DFT results

When Zr at the symmetric Σ17 [001] tilt grain boundary with (530) boundary plane in bcc Mo (one solute atom per 0.87 nm²) is calculated with DFT-PBEsol (remark: the same calculation in r2SCAN missed its lab check), the segregation energy from a substitutional site in bulk Mo (negative if bound) (most stable site) is -0.64 eV.